First-principles data

Task: estimate the r2SCAN result for LiSrN (P4_2/mmc).
Answer: mass density 3.34 g/cc, formation energy with respect to competing phases -15 meV per atom and cohesive energy 3.33 eV atom⁻¹

Q: What does r2SCAN give for Li4SrAs2 (R-3m)?
A: The mass density is 3.28 g/cc, the formation energy with respect to competing phases is -13 meV per atom and the cohesive energy is 2.98 eV atom⁻¹.

Task: estimate the r2SCAN result for MnCuGe (P6_3mc).
Answer: mass density 7.20 g/cc, cohesive energy 3.75 eV atom⁻¹ and density of states at the Fermi level 0.28 per eV per atom

Task: estimate the r2SCAN result for CsH (Cmme).
Answer: mass density 2.67 g/cc, formation energy with respect to competing phases 50 meV per atom and cohesive energy 1.72 eV atom⁻¹
When CsH (Fm-3m) is measured, the cohesive energy is 82 kcal/mol, or 1.78 eV per atom (atomization energy per formula unit). When CsH (rock salt, Fm-3m) is measured, the density is 3.42 g/cm³ (direct determination).